| crystal | symmetry | functional | volume [Å³ per atom] |
|---|---|---|---|
| orthorhombic AgAuSn8 | C222 | MACE-MPA-0 (machine-learned potential) | 26.3 |
| cubic AlVO4 | F-43m | DFT (PBEsol) | 21.0 |